Calculations on NiAl3 (P42/n, no. 86) with r²SCAN yield a Ni–Al nearest-neighbor distance of 2.41 Å.
With r²SCAN, we obtain for Na3Pu4O12 (P-1, no. 2) a Pu–O nearest-neighbor distance of 1.93 Å and a Na–O nearest-neighbor distance of 2.36 Å.
With r²SCAN, we obtain for W4Cr2Al3C3 (C2/c, no. 15) a Cr–C nearest-neighbor distance of 2.08 Å, a W–C nearest-neighbor distance of 2.08 Å and a Cr–Al nearest-neighbor distance of 2.72 Å.
Calculations on K2FeMo2O8·2H2O (P-1, no. 2) with r2SCAN+U yield an O–H nearest-neighbor distance of 0.97 Å, a Mo–O nearest-neighbor distance of 1.75 Å, a Fe–O nearest-neighbor distance of 2.08 Å and a K–O nearest-neighbor distance of 2.72 Å.